When H2 adsorbed on amorphous HfO2 with 6.7 OH per nm², carrying the product of Ru(tmm)(CO)3 → Ru(tmm)(CO)2* + CO (at a gas pressure of 10 Pa, in a 1.19 nm² simulation cell) is calculated with transition-state theory on rev-vdW-DF2//r2SCAN+rVV10 (remark: not checked against measurements; one patch of a glass that a learned potential made), the log10 of the fractional coverage of physisorbed or chemisorbed intact molecules in equilibrium with the gas at 250 °C, not counting reactions is -7.6.
We ran transition-state theory on r2SCAN+rVV10 on the reaction Cu(hfac)2 → C10HCuF12O4* + H* (by C-H scission; Cu(hfac)2 = bis(hexafluoroacetylacetonato)copper) at a full inhibitor layer of (dimethylamino)trimethylsilane (bound by SiMe3(NMe2) → SiC5H14N* + ½ H2; 1.9 per nm²) on clean Ru(0001) (at a gas pressure of 10 Pa, in a 1.57 nm² simulation cell) (remark: not checked against measurements; an unconfirmed saddle; assumes that the H is carried off; the adsorbed precursor is ionized, so this holds only at about one per cell; the inhibitors move aside, over an unknown barrier; with estimated vibrations) and found that its log10 of the net rate per site in s⁻¹ at 150 °C, ignoring competing reactions is 3.0, its log10 of the net rate per site in s⁻¹ at 250 °C, ignoring competing reactions is 1.6 and its log10 of the net rate per site in s⁻¹ at 350 °C, ignoring competing reactions is 0.7.
When the reaction Y(MeCp)3 → C18H20Y* + H* (by C-H scission, on the surface's metal atoms; Y(MeCp)3 = tris(methylcyclopentadienyl)yttrium) at a full inhibitor layer of butanethiol (bound by BuSH → C4H9S* + ½ H2; 5.6 per nm²) on bare TiN(100) (1.78 nm² cell) is calculated with optB88-vdW//r2SCAN+rVV10 (remark: not checked against measurements; from a constrained structure, not a true saddle; the inhibitors move aside, over an unknown barrier; the reference layer relaxed to a lower form), the saddle-point energy relative to the isolated reactants is 4.72 eV and the change in transition-state energy on inhibition, inhibited minus uninhibited, most favourable site on each surface is 4.78 eV.
We ran transition-state theory on HSE06-D3(BJ)//r2SCAN+rVV10 on the reaction Si-H* + MoO2Cl2 → Si-Cl* + MoHO2Cl on Si(110), with one H on each top Si atom (1.25 nm² cell, gas at 10 Pa) (remark: not checked against measurements) and found that its base-10 logarithm of the product desorption rate constant in s⁻¹ at 250 °C is 12.4.
When the reaction [C6H5O]* + MoCl5 → Cl* + [C6H5O]MoCl4 at a full inhibitor layer of phenol (bound by phenol + OH* → C6H5O* + H2O; 4.1 per nm²), less one molecule per cell, on amorphous SiO2 with 4.1 OH per nm² (1.45 nm² cell, gas at 10 Pa) is calculated with transition-state theory on r2SCAN+rVV10 (remark: not checked against measurements; an unconfirmed saddle; one patch of a glass that a learned potential made; the slab has a lower form; with estimated vibrations), the activation energy for reaction out of the adsorbed state from the Arrhenius equation at 400 °C is 1.45 eV, the log10(A / s⁻¹) for the reaction from the adsorbed state at 400 °C is 11.3, the base-10 logarithm of the unimolecular rate constant from the adsorbed state in s⁻¹ at 400 °C is 0.5, the log10 of the reverse rate constant in s⁻¹ at 400 °C is 2.9 and the base-10 logarithm of the reactive sticking coefficient, 400 °C is -11.7.
When the reaction N-H* + Ru(EtCp)2 → N-Ru(EtCp)* + EtCpH (Ru(EtCp)2 = bis(ethylcyclopentadienyl)ruthenium) at a full inhibitor layer of phenol (bound by phenol → C6H5O* + H*; 1.7 per nm²), less one molecule per cell, on a-Si3N4 slab terminated by NH2 (4.3 nm⁻²) and NH (4.3 nm⁻²) (at a gas pressure of 10 Pa, in a 1.16 nm² simulation cell) is calculated with transition-state theory on rev-vdW-DF2//r2SCAN+rVV10 (remark: not checked against measurements; an unconfirmed saddle; its edge-sharing tetrahedra may be unusually reactive; one patch of a glass that a learned potential made; the slab has a lower form; with estimated vibrations), the activation energy for reaction out of the adsorbed state from the Arrhenius equation at 250 °C is 2.23 eV, the base-10 logarithm of the unimolecular rate constant from the adsorbed state in s⁻¹ at 250 °C is -8.6, the log10 of the reverse rate constant in s⁻¹ at 250 °C is 9.5 and the base-10 logarithm of the reactive sticking coefficient, 250 °C is -20.3.
We ran r2SCAN+rVV10 on MoCl5 adsorbed on a full inhibitor layer of acetylacetone (enol) (bound by Hacac + OH* → C5H7O2* + H2O; 2.5 per nm²) on disordered RuO2 layer on Ru(0001), with 3.8 OH per nm² (a model of ruthenium's native oxide) (1.57 nm² cell) (remark: one patch of a glass that a learned potential made) and found that its d_min(Cl_molecule–H_surface) is 2.01 Å, its d_min(Mo_molecule–O_surface) is 1.77 Å, its Δz of the precursor's Mo from the undisturbed layer's top heavy atom, positive above it is -2.1 Å and its net Bader charge on the adsorbed molecule is -0.24 e.
When the reaction [C6H5N]H* + AlH3(NMe3) → [C6H5N]AlH2(NMe3)* + H2 (AlH3(NMe3) = trihydrido(trimethylamine)aluminium) at a full inhibitor layer of aniline (bound by aniline → C6H6N* + ½ H2; 5.4 per nm²) on clean Cu(111) (at a gas pressure of 10 Pa, in a 1.48 nm² simulation cell) is calculated with transition-state theory on optB88-vdW//r2SCAN+rVV10 (remark: not checked against measurements; from a constrained structure, not a true saddle; the final products' energy is unknown; with estimated vibrations), the log10 of the net rate per site in s⁻¹ at 150 °C, ignoring competing reactions is -50.6, the log10 of the net rate per site in s⁻¹ at 250 °C, ignoring competing reactions is -41.0 and the log10 of the net rate per site in s⁻¹ at 350 °C, ignoring competing reactions is -34.4.
We ran r2SCAN+rVV10 on the reaction HfCl4 → HfCl3* + Cl* at a full inhibitor layer of imidazole (bound by imidazole → C3H3N2* + ½ H2; 6.1 per nm²), less one molecule per cell, on clean W(110) (1.48 nm² surface unit cell) (remark: an unconfirmed saddle; the inhibitors move aside, over an unknown barrier) and found that its Hf–Cl distance between the reacting atoms in the transition state is 3.05 Å and its Cl–W distance between the reacting atoms in the transition state is 2.63 Å.
When the reaction MoO2Cl2 → MoO2Cl* + Cl* at a full inhibitor layer of butylphosphonic acid (bound by BuPO3H2 → PC4H10O3* + ½ H2; 4.8 per nm²), less one molecule per cell, on clean Pt(111) (at a gas pressure of 10 Pa, in a 1.67 nm² simulation cell) is calculated with transition-state theory on r2SCAN+rVV10 (remark: not checked against measurements; an unconfirmed saddle; the reference layer relaxed to a lower form; with estimated vibrations), the activation energy for reaction out of the adsorbed state from the Arrhenius equation at 400 °C is 0.79 eV, the log10(A / s⁻¹) for the reaction from the adsorbed state at 400 °C is 13.2, the base-10 logarithm of the unimolecular rate constant from the adsorbed state in s⁻¹ at 400 °C is 7.3, the log10 of the reverse rate constant in s⁻¹ at 400 °C is 9.0 and the log10 of the one-way (forward) rate per site in s⁻¹ at 400 °C, with no reverse reaction is 4.2.
We ran transition-state theory on optB88-vdW//r2SCAN+rVV10 on the reaction Hf(MeCp)2Me(OMe) → Hf(MeCp)2(OMe)* + Me* (Hf(MeCp)2Me(OMe) = methoxo(methyl)bis(methylcyclopentadienyl)hafnium) on NiAl(110) (clean surface) (at a gas pressure of 10 Pa, in a 0.92 nm² simulation cell) (remark: r2SCAN+rVV10 missed its lab check on sticking probabilities; the product can fall back, so it assumes a further step that takes 1 s; with estimated vibrations) and found that its log10 of the net rate per site in s⁻¹ at 150 °C, ignoring competing reactions is -5.4, its log10 of the net rate per site in s⁻¹ at 250 °C, ignoring competing reactions is -7.6, its log10 of the net rate per site in s⁻¹ at 350 °C, ignoring competing reactions is -9.1 and its log10 of the net rate per site in s⁻¹ at 450 °C, ignoring competing reactions is -10.1.
We ran transition-state theory on rev-vdW-DF2//r2SCAN+rVV10 on the reaction MoF6 → MoF4* + F* + F* at a full inhibitor layer of butylphosphonic acid (bound by BuPO3H2 → PC4H10O3* + ½ H2; 5.9 per nm²) on bare Mo(110) (1.54 nm² cell, gas at 10 Pa) (remark: not checked against measurements; a higher saddle may lie on the way; an inhibitor lifts off the surface, over an unknown barrier; each molecule is taken to wait as the bound ion; from a constrained structure, not a true saddle; includes a rearrangement of the surface; the inhibitors move aside, over an unknown barrier; the top may be a constrained point on the way into the layer; with estimated vibrations) and found that its log10 of the reverse rate constant in s⁻¹ at 400 °C is 12.7.
When the reaction Ru(tmm)(CO)3 → Ru(tmm)(CO)2* + CO (Ru(tmm)(CO)3 = tricarbonyl(trimethylenemethane)ruthenium) at a full inhibitor layer of (dimethylamino)trimethylsilane (bound by SiMe3(NMe2) + H* → SiC3H9* + C2H7N; 2.8 per nm²), less one molecule per cell, on hydroxylated wz-ZnO(0001) slab with a bridging OH surface density of 5.6 nm⁻² (at a gas pressure of 10 Pa, in a 1.44 nm² simulation cell) is calculated with transition-state theory on HSE06-D3(BJ)//r2SCAN+rVV10 (remark: not checked against measurements; from a constrained structure, not a true saddle; the polar slab has an unscreened field; with estimated vibrations), the log10 of the net rate per site in s⁻¹ at 150 °C, ignoring competing reactions is -13.6, the log10 of the net rate per site in s⁻¹ at 250 °C, ignoring competing reactions is -11.3 and the log10 of the net rate per site in s⁻¹ at 350 °C, ignoring competing reactions is -9.6.
When the reaction Ru(C5H5)(CO)2* + H2 → RuH(CO)2* + CpH on amorphous Ta2O5 with 4.7 OH per nm², carrying the product of O-H* + RuCpEt(CO)2 → O-Ru(C5H5)(CO)2* + C2H6 (1.27 nm² cell) is calculated with ωB97M-V//r2SCAN+rVV10 (remark: not checked against measurements; one patch of a glass that a learned potential made; the slab has a lower form), the ΔE, separated reactants → separated products is 1.13 eV.
We ran transition-state theory on rev-vdW-DF2//r2SCAN+rVV10 on tricarbonyl(trimethylenemethane)ruthenium adsorbed on hydroxylated (0001) face of hexagonal La2O3 at an areal OH density of 10.0 nm⁻² (at a gas pressure of 10 Pa, in a 1.20 nm² simulation cell) (remark: not checked against measurements; includes a rearrangement of the surface; the slab has a lower form; the surface has many forms, and lower ones may exist) and found that its log10 of the fractional coverage of physisorbed or chemisorbed intact molecules in equilibrium with the gas at 250 °C, not counting reactions is -8.4.
We ran r2SCAN+rVV10 on tricarbonyl(trimethylenemethane)ruthenium adsorbed on a full inhibitor layer of butylphosphonic acid (bound by BuPO3H2 + OH* → PC4H10O3* + H2O; 3.4 per nm²) on amorphous MoO3 with 4.1 × 10¹⁴ OH/cm² (model of Mo native oxide) (1.46 nm² surface unit cell) (remark: not checked against measurements; one patch of a glass that a learned potential made) and found that its adsorption energy for molecular (undissociated) adsorption, negative if favorable is -0.54 eV.
When Si3H8 adsorbed on Si0.5Ge0.5(100)-2×1 surface with one chlorine atom bonded to each end of every dimer (1.22 nm² surface unit cell) is calculated with r2SCAN+rVV10 (remark: one random arrangement of the alloy), the adsorption-induced change in cell dipole moment, positive with the positive end outward is -0.05 e Å, the zero-point energy correction to the adsorption energy is 0.02 eV and the ΔS_ads^harm at 250 °C, 1 bar is -153 J/(mol K).
We ran transition-state theory on rev-vdW-DF2//r2SCAN+rVV10 on the reaction MoCl5 → MoCl4* + Cl* at a full inhibitor layer of bis(dimethylamino)dimethylsilane (bound by SiMe2(NMe2)2 → SiC4H12N* + C2H6N*; 1.3 per nm²) on clean TiSi2(001) with the C54 structure (at a gas pressure of 10 Pa, in a 1.57 nm² simulation cell) (remark: not checked against measurements; from a constrained structure, not a true saddle; other bonds change too; the inhibitors move aside, over an unknown barrier; the slab has a lower form; with estimated vibrations) and found that its log10 of the reverse rate constant in s⁻¹ at 400 °C is 11.8.
We ran r2SCAN+rVV10 on Mo(CO)6 adsorbed on hydroxylated rutile SnO2(110) carrying 4.7 terminal OH per nm² and 4.7 bridging OH per nm² (1.29 nm² surface unit cell) (remark: sensitive to the slab's thickness) and found that its adsorption-induced change in cell dipole moment, positive with the positive end outward is 0.03 e Å, its zero-point energy correction to the adsorption energy is 0.01 eV and its ΔS_ads^harm at 250 °C, 1 bar is -166 J/(mol K).